First-principles data

r²SCAN+rVV10 run on Cs2Ni2PdS4 [Fmmm, No. 69] finished: net magnetization = 0.00 μ_B/atom
GGA-PBE run on Hf3Ru2Si3 [Cmcm, No. 63] finished: net magnetization = 0.00 μ_B/atom
HSE run on Pb(BF4)2 [C2/m, No. 12] finished: net magnetization = 0.00 μ_B/atom
GGA-PBE run on CsYMgTe3 [Cmcm, No. 63] finished: net magnetization = 0.00 μ_B/atom